DFT results

triclinic HfTiW₂O₈ (P1, No. 1) by r²SCAN -> mean separation ⟨d⟩ between titanium and its 7 closest neighbors 2.077 Å